Simulation summary

Formula; Symmetry; Functional; Formation energy from the elements [eV atom⁻¹]
Au4Pd3Sr2; Fmmm; r2SCAN; -0.60
Ti4C3P; R-3m; r2SCAN; -1.02
tungsten bronze Nb5LaK2O15; -; r2SCAN; -3.00
ZnIn2Se2S2; P1; r²SCAN+rVV10; -0.77
MgAgZn4; F-43m; r2SCAN; -0.11
Au3Ag2S3; C2; r²SCAN+rVV10; 0.01
CoScP; P-62m; r2SCAN; -1.14
Pt2ScY; Amm2; r2SCAN; -1.28
Sc2As; P-62m; r2SCAN; -1.08
RhTlRb2Br6; Fm-3m; r²SCAN+rVV10; -1.19
CaAgZn; Ima2; r2SCAN; -0.30
KRb2At3; P-3m1; r²SCAN+rVV10; -1.51
K2MgHF3; Immm; r2SCAN; -2.62
Zn9Pd2Sr3; Immm; r2SCAN; -0.34
GdTm(PO4)2; I-4m2; r2SCAN; -3.29
Pd3W; Pmmn; r2SCAN; -0.01